Computed values

| crystal | system | method | remark | result |
|---|---|---|---|---|
| silanol-terminated SiO2 (α-cristobalite, (101) face) with 4.9 single ≡Si–OH sites per nm² | Si atom (in C6H18Cl2GeSbSi2; bonded to 3 C and Sb; one of 2 alike) of the adsorbed product of the step O-GeCl3* + Sb(SiMe3)3 → O-GeCl2(Sb(SiMe3)2)* + SiMe3Cl (earlier: GeCl4 binds at O-H and loses Cl as HCl), adsorbate coverage of 0.61 per nm² | r²SCAN ΔSCF on r²SCAN+rVV10 geometries | not checked against measurements; the product may have lower forms | initial-state part of the Si 2p3/2 shift (relative to Si bonded to 3 C and Sb in gaseous Sb(SiMe3)3) 0.82 eV |
| Ru(0001)-(2×2) with 0.25 ML of O in hcp sites | Si atom (bonded to O and 3 C) of intact adsorbed SiMe3(OH), adsorbate coverage of 0.99 per nm² | r²SCAN ΔSCF on r²SCAN+rVV10 geometries | not checked against measurements | initial-state part of the Si 2p3/2 shift (relative to Si bonded to O and 3 C in gaseous SiMe3(OH), after adding the adsorbate-free surface's work function) 1.42 eV |